Computed values

compound, symmetry, functional, net magnetic moment μ [Bohr magnetons per atom]
Ir₂GdGe₂, "I4/mmm, no. 139", r²SCAN, 0.00
Co₂MgS₄, "Fd3̄m, no. 227", r²SCAN, 0.00
CaC₂, "I4/mmm, no. 139", r²SCAN, 0.00
IrCaSi₃, "I4mm, no. 107", GGA-PBE, 0.00
Ti₂YGe, "Cmcm, no. 63", GGA-PBE, 0.05
Ruddlesden-Popper ZrBa₂O₄, -, HSE, 0.00
CuPtHf, "Cmcm, no. 63", r²SCAN, 0.00
ZnPbF₄, "I4₁/a, no. 88", r²SCAN, 0.00
CuKSe, "Pnma, no. 62", GGA-PBE, 0.00
Ba2LuPuO6, C2/m, r²SCAN, 0.00
W₂ScCuO₈, "P1, no. 1", r²SCAN, 0.00
VNaCl₃, "Pnma, no. 62", r²SCAN+U, 0.00
CuLuSe₂, "P4̄n2, no. 118", r²SCAN+D4, 0.00
chalcopyrite FeCuS₂, -, r²SCAN+rVV10, 0.00
orthorhombic Ca₂Si, "Pnma, no. 62", GGA-PBEsol, 0.00
Ta₂MgSr₃O₉, "P3̄m1, no. 164", r²SCAN, 0.00
SrAl2Si2, I4/mmm, r²SCAN, 0.00
TlBaGeH, "P3m1, no. 156", HSE, 0.00
SnCdLi₂, "F4̄3m, no. 216", r²SCAN, 0.00
CsSbBr₆, "F4̄3m, no. 216", r²SCAN, 0.00
Co₂NbZr₃, "Fmm2, no. 42", GGA-PBE, 0.00
Cd2SnBi3, Imm2, r²SCAN, 0.00
Na2Ca3Si3O10, C2/c, r²SCAN, 0.00
AlLu₃O₆, "Cmc2₁, no. 36", GGA-PBE, 0.00